Calculated properties

Task: estimate the PET-OMat-S (machine-learned potential) result for Sc2SSe2 (space group Immm).
Answer: incompressibility 54 GPa

Task: estimate the PET-OMAD-S (machine-learned potential) result for AuCu3Pd (space group No. 8).
Answer: incompressibility 163 GPa

Task: estimate the MACE-MPA-0 (machine-learned potential) result for Ag2Ca3Ge4 (space group No. 12).
Answer: incompressibility 52 GPa

Task: estimate the AM05 result for body-centered cubic metallic lithium.
Answer: incompressibility 13 GPa
When Li (Im-3m) is measured, the bulk modulus is 11.6 GPa (isothermal).

Q: What does MACE-MPA-0 (machine-learned potential) give for Cu4FeS2Se2 (space group No. 42)?
A: The incompressibility is 60 GPa.

Task: estimate the MACE-MPA-0 (machine-learned potential) result for Al4CoNiPt4Ti2 (space group No. 8).
Answer: incompressibility 175 GPa

Task: estimate the EAM (force field) result for Ti6MoWFe4 (space group I4/mmm).
Answer: incompressibility 156 GPa

Task: estimate the DFT-PBEsol result for LaRuSn3 (space group No. 107).
Answer: incompressibility 87 GPa

Q: What does rVV10 give for MnNi2S6 (space group No. 12)?
A: The incompressibility is 44 GPa.

Task: estimate the DFT-PBEsol result for NiY2Zn (space group No. 123).
Answer: incompressibility 79 GPa

Q: What does PET-OMAD-S (machine-learned potential) give for AgAsBi2Si2 (space group No. 9)?
A: The incompressibility is 45 GPa.

Q: What does DFT-PBEsol give for Cu2GaY2 (space group No. 71)?
A: The incompressibility is 87 GPa.

Q: What does PET-MAD-S 1.6 (machine-learned potential) give for Mg2CdHg5S8 (space group I-42m)?
A: The incompressibility is 56 GPa.

Q: What does DFT-PBEsol give for Mg5Pd4Ni (space group P4/mmm)?
A: The incompressibility is 104 GPa.

Q: What does PET-OMat-S (machine-learned potential) give for GeIn5SSe3 (space group No. 8)?
A: The incompressibility is 41 GPa.

Task: estimate the MACE-MPA-0 (machine-learned potential) result for La4HfTi2O12 (space group R-3).
Answer: incompressibility 155 GPa

Task: estimate the DFT-PBEsol result for AlRu2W (space group No. 123).
Answer: incompressibility 271 GPa

Q: What does DFT-r2SCAN give for Ta2V (space group No. 123)?
A: The incompressibility is 196 GPa.

Q: What does DFT-PBEsol give for Al3GaN2P2 (space group No. 8)?
A: The incompressibility is 118 GPa.

Task: estimate the MACE-MPA-0 (machine-learned potential) result for FeMn4Ni5 (space group No. 12).
Answer: incompressibility 153 GPa

Task: estimate the DFT-PBEsol result for ordered Ta0.5Nb0.5Pd2 (space group No. 65) (remark: doubtful: it relaxed to a cell whose proportions differ from the given one's by over 8%).
Answer: incompressibility 225 GPa

Q: What does PET-OMAD-S (machine-learned potential) give for WC-type zirconium monotelluride?
A: The incompressibility is 100 GPa.

Q: What does DFT-PBEsol give for In2GeSTe2 (space group P3m1)?
A: The incompressibility is 51 GPa.

Task: estimate the DFT-PBEsol result for CaScCu2Ga2 (space group P-3m1).
Answer: incompressibility 72 GPa